First-principles data

crystal & case & functional & remark & expansion (+) or contraction (−) of the 1–2 cation layer spacing relative to bulk (numbering starts at the face the polarization points toward) [%] & expansion (+) or contraction (−) of the 2–3 cation layer spacing relative to bulk (numbering starts at the face the polarization points toward) [%] & expansion (+) or contraction (−) of the 3–4 cation layer spacing relative to bulk (numbering starts at the face the polarization points toward) [%] & expansion (+) or contraction (−) of the 4–5 cation layer spacing relative to bulk (numbering starts at the face the polarization points toward) [%] & expansion (+) or contraction (−) of the 5–6 cation layer spacing relative to bulk (numbering starts at the face the polarization points toward) [%] & expansion (+) or contraction (−) of the 6–7 cation layer spacing relative to bulk (numbering starts at the face the polarization points toward) [%] \\
\hline
slab model of the orthorhombic Pca21 ZrO2 (101) surface (free-standing, 8 cation layers) & polar axis along c, 1 O replaced by NH on each surface per 37 Å² cell & r²SCAN+rVV10 & not checked against measurements; it may have no barrier to the lower form; only metastable & -24.5 & 11.5 & -4.1 & 1.5 & 1.6 & 6.1 \\